crystal & case & functional & remark & result \\
\hline
the aqueous oxidation of the Si-H bond of SiH(SiH3)2-H (a cluster model of silicon) by HO2⁻ & no further explicit waters, etchant at 1 mol/L, multistep oxidation & PBE0-D3(BJ)/SMD//B3LYP-D4 & this method missed its lab check; with so few waters the separated reactants lie too high, so the etchant seems too reactive & ΔG of the reactant complex vs. separated reactants (25 °C) 24.4 kJ mol⁻¹; Gibbs free energy of the intermediate (adduct) relative to the separated reactants at 25 °C -7.7 kJ mol⁻¹; G$_{rel}$ of TS2 (H–O formation, Si–H and O–O scission, 25 °C, zero at isolated reactants) 34.2 kJ mol⁻¹; ΔG$_{PC}$ relative to isolated reactants (T = 25 °C) -424.3 kJ mol⁻¹ \\
NH$_3$-assisted Si-N hydrolysis step in aqueous etching of SiCN (modeled by the Si(CH$_3$)(NH$_2$)$_2$-NHSiH$_3$ cluster) & 3 additional explicit water molecules, 1 M etchant, associative mechanism & r2SCAN-D4/SMD//B3LYP-D4 & this method missed its lab check & ΔG of the reactant complex vs. separated reactants (25 °C) 10.4 kJ mol⁻¹; ΔG(INT1, adduct) at 25 °C relative to separated reactants 64.3 kJ mol⁻¹; relative Gibbs energy of the adduct INT2 (25 °C, separated reactants as zero) 3.1 kJ mol⁻¹; Gibbs free energy change for forming the third intermediate (adduct) from the isolated reactants at 25 °C 35.4 kJ mol⁻¹; free energy of the adduct INT4 relative to the isolated reactants at 25 °C 20.3 kJ mol⁻¹; ΔG$_{PC}$ relative to isolated reactants (T = 25 °C) -35.7 kJ mol⁻¹ \\